reaction Rh(acac)(cod)* → Rh(acac)* + cod* on Rh(111) precovered with 15.9 Zn per nm², 1.57 nm² cell, acac: acetylacetonate, cod: 1,5-cyclooctadiene by rev-vdW-DF2 (remark: this method missed its lab check on clean surfaces' barriers; the clean surface's value is doubtful; only an estimate, as no saddle converged; it binds differently on the clean surface) → transition-state energy relative to that on the clean surface, both referenced to the gas phase 1.79 eV